Computed values

the gas-phase dissociation MoO2Cl(NMe2)⁻ → MoOCl(NMe2)⁻ + O / ωB97M-V//ωB97X-D3(BJ) (remark: not checked against measurements) / E$_{diss}$ at 0 K: 6.63 eV